Simulation summary

1. zinc-blende calcium telluride: r2SCAN+rVV10 G-modulus 3.5 GPa, tensile modulus 10.2 GPa
2. CaHf3O (Cmcm): r2SCAN formation energy -0.83 eV/atom
3. GaGeTe (R-3m): r2SCAN+rVV10 G-modulus 23 GPa, tensile modulus 56 GPa
4. monoclinic TiTeS (P2₁/m, No. 11): r2SCAN+D4 magnetic moment per atom 0.00 μB per atom
5. rock-salt CaS (Fm-3m): evGW0 from r2SCAN minimum direct band gap (evGW0) 5.64 eV; vs measured: smallest direct gap = 5.34 eV (NaCl structure, 2 K, at X)
6. monoclinic NdYCl₃ (C2/m, No. 12): r2SCAN+rVV10 atomic volume 27.0 A^3/atom
7. tetragonal CeOs₂Si₂ (I4/mmm, No. 139), (0 0 1) surface: PBEsol surface energy σ 1.71 J m-2
8. tetragonal AgAl₃As₂Se₂ (P4̄m2, No. 115): a model fitted to full electron-phonon transport (PBEsol, on bands fitted to HSE06's, with spin-orbit coupling) highest direction-averaged hole power factor (PF), modeled by a fit to full matrix elements 7.8 μW/(cm K²)
9. tetragonal Ti₃In₂ (P4/m, No. 83): r2SCAN atomic volume 18.9 A^3/atom
10. DyIr6B4 (P6/mmm): r2SCAN r²SCAN fraction of the positive part of CTE(300 K) compensated by modes with γi < 0 0.00 %, mean linear thermal expansion coefficient at 300 K within the full quasi-harmonic approximation (r2SCAN) 6.2 ppm/K
11. cubic PtIn₆Ga₂O₈ (Fm3̄m, No. 225): r2SCAN magnetic moment per atom 0.00 μB per atom
12. cubic Ba₂ZnMoO₆ (Fm3̄m, No. 225): r2SCAN+rVV10 computed smallest direct gap 2.72 eV
13. Al3BN4 (Cm): DD-RSH-CAM computed band-gap energy 6.05 eV
14. trigonal BiGeTe₃ (P3̄1m, No. 162), gap: HSE06, wavelength: 633, pitch: 285, height: 316: an index that was given by hand (remark: with an index that was given by hand) metalens zone efficiency at 633 nm 10.2 %, film refractive index at 633 nm 4.20, k (film, λ = 633 nm) 1.08
15. CsVO3 (Pbcm), element: O, site: O3: the Bethe-Salpeter equation for an X-ray absorption spectrum (on r2SCAN's bands) (remark: at one of O's 3 sites) BSE absorption cross-section at the first O K-edge peak 2.96 Mb
16. monoclinic Ag₂InGaO₄ (C2/m, No. 12), (1 1 1) surface: r2SCAN surface energy σ 0.72 J m-2